[LDA] Si/Ce co-substituted Pca2₁ HfO2 (Si on 6.25% of cation sites, Ce on 6.25% of cation sites), fully relaxed (zero stress), one Hf28Si2Ce2O64 SQS realization, single ferroelectric domain, Voigt axes 1 ∥ long lattice vector and 3 ∥ P counted from fluorite (remark: not checked against measurements): stress-form piezoelectric constant (e33) = -1.87 C m⁻², stress-form piezoelectric constant (e31) = -1.24 C m⁻², stress-form piezoelectric constant (e32) = -1.69 C m⁻², stress-form piezoelectric constant (e15) = -0.09 C m⁻², stress-form piezoelectric constant (e24) = 0.91 C m⁻²
[HSE06] polar orthorhombic (Pca21) Hf0.5Zr0.5O2 with Gd on 12.5% of the cation sites and Ta on 12.5% of the cation sites, stress-free, one quasi-random Hf12Zr12Gd4Ta4O64 cell, single domain, axis 1 the long one and 3 along the polarization as counted from fluorite (remark: not checked against measurements): stress-form piezoelectric constant (e33) = -1.79 C m⁻², stress-form piezoelectric constant (e31) = -2.77 C m⁻², stress-form piezoelectric constant (e32) = -1.89 C m⁻², stress-form piezoelectric constant (e15) = -0.43 C m⁻², stress-form piezoelectric constant (e24) = 0.61 C m⁻²
[PBEsol] wurtzite AlN containing 8.33 at.% neodymium relative to total cations, stress-free, Al44Nd4N48 SQS supercell, one configuration, monodomain (remark: not checked against measurements): stress-form piezoelectric constant (e33) = 1.63 C m⁻², stress-form piezoelectric constant (e31) = -0.65 C m⁻², stress-form piezoelectric constant (e15) = -0.40 C m⁻², effective piezoelectric stress coefficient e31,f of a clamped film = -1.23 C m⁻²
[LDA] Pca2₁ HfO2 with 18.8% Al on cation sites, compensated by vacancies on 4.69% of O sites, fully relaxed (zero stress), one Hf26Al6O61 SQS realization, single ferroelectric domain, Voigt axes 1 ∥ long lattice vector and 3 ∥ P counted from fluorite (remark: not checked against measurements; the polar phase is strongly distorted): stress-form piezoelectric constant (e33) = -2.03 C m⁻², stress-form piezoelectric constant (e31) = -0.92 C m⁻², stress-form piezoelectric constant (e32) = -0.78 C m⁻², stress-form piezoelectric constant (e15) = -0.09 C m⁻², stress-form piezoelectric constant (e24) = 0.62 C m⁻²
[r2SCAN+rVV10] wurtzite GaN co-doped with Zn (4.17% of cation sites) and Ta (2.08% of cation sites), stress-free, Ga45Zn2TaN48 SQS supercell, one configuration, monodomain (remark: not checked against measurements): stress-form piezoelectric constant (e33) = 0.82 C m⁻², stress-form piezoelectric constant (e31) = -0.43 C m⁻², stress-form piezoelectric constant (e15) = -0.30 C m⁻², effective piezoelectric stress coefficient e31,f of a clamped film = -0.65 C m⁻²
[r2SCAN] polar orthorhombic (Pca21) HfO2 with Ca on 3.12% of the cation sites and compensating vacancies on 1.56% of the O sites, (001) film at -3% biaxial strain, one quasi-random Hf31CaO63 cell, single domain, axis 1 the long one and 3 along the polarization as counted from fluorite (remark: not checked against measurements; functionals disagree widely): stress-form piezoelectric constant (e33) = -0.27 C m⁻²
[r2SCAN] wurtzite AlN with Mg on 33.3% of the cation sites and V on 16.7% of the cation sites, stress-free, one quasi-random Al24Mg16V8N48 cell, single domain (remark: not checked against measurements; functionals disagree widely): stress-form piezoelectric constant (e33) = 1.98 C m⁻²
[r2SCAN] polar orthorhombic (Pca21) ZrO2 with Ga on 3.12% of the cation sites and Ta on 3.12% of the cation sites, stress-free, one quasi-random Zr30GaTaO64 cell, single domain, axis 1 the long one and 3 along the polarization as counted from fluorite (remark: not checked against measurements): stress-form piezoelectric constant (e33) = -1.64 C m⁻², stress-form piezoelectric constant (e31) = -2.43 C m⁻², stress-form piezoelectric constant (e32) = -2.09 C m⁻², stress-form piezoelectric constant (e15) = -0.38 C m⁻², stress-form piezoelectric constant (e24) = 0.79 C m⁻²
[HSE06] polar orthorhombic Hf0.5Zr0.5O2 (space group 29) with a cation-site Ti fraction of 9.38%, fully relaxed (zero stress), one Zr15Hf14Ti3O64 SQS realization, single ferroelectric domain, Voigt axes 1 ∥ long lattice vector and 3 ∥ P counted from fluorite (remark: not checked against measurements): stress-form piezoelectric constant (e33) = -1.73 C m⁻², stress-form piezoelectric constant (e31) = -3.09 C m⁻², stress-form piezoelectric constant (e32) = -1.97 C m⁻², stress-form piezoelectric constant (e15) = -0.60 C m⁻², stress-form piezoelectric constant (e24) = 0.59 C m⁻²
[PBEsol] O-deficient orthorhombic Pca2_1 HfO2 with uncompensated vacancies on 1.56% of the O sites, epitaxial (001) film, 0% in-plane biaxial strain, Hf32O63 supercell, single domain, 1 = long axis, 3 = direction of P with fluorite as reference (remark: not checked against measurements): stress-form piezoelectric constant (e33) = -1.45 C m⁻², stress-form piezoelectric constant (e31) = -1.44 C m⁻², stress-form piezoelectric constant (e32) = -1.38 C m⁻², stress-form piezoelectric constant (e15) = -0.21 C m⁻², stress-form piezoelectric constant (e24) = 0.68 C m⁻²
[r2SCAN+rVV10] Pca2₁ ZrO2 with 6.25% Lu on cation sites, compensated by vacancies on 1.56% of O sites, fully relaxed (zero stress), one Zr30Lu2O63 SQS realization, single ferroelectric domain, Voigt axes 1 ∥ long lattice vector and 3 ∥ P counted from fluorite (remark: not checked against measurements): stress-form piezoelectric constant (e33) = -1.43 C m⁻², stress-form piezoelectric constant (e31) = -1.25 C m⁻², stress-form piezoelectric constant (e32) = -1.72 C m⁻², stress-form piezoelectric constant (e15) = -0.17 C m⁻², stress-form piezoelectric constant (e24) = 0.71 C m⁻²
[r2SCAN+rVV10] Lu/Ta co-substituted Pca2₁ ZrO2 (Lu on 12.5% of cation sites, Ta on 12.5% of cation sites), fully relaxed (zero stress), one Zr24Lu4Ta4O64 SQS realization, single ferroelectric domain, Voigt axes 1 ∥ long lattice vector and 3 ∥ P counted from fluorite (remark: not checked against measurements): stress-form piezoelectric constant (e33) = -1.67 C m⁻², stress-form piezoelectric constant (e31) = -1.91 C m⁻², stress-form piezoelectric constant (e32) = -1.81 C m⁻², stress-form piezoelectric constant (e15) = -0.29 C m⁻², stress-form piezoelectric constant (e24) = 0.74 C m⁻²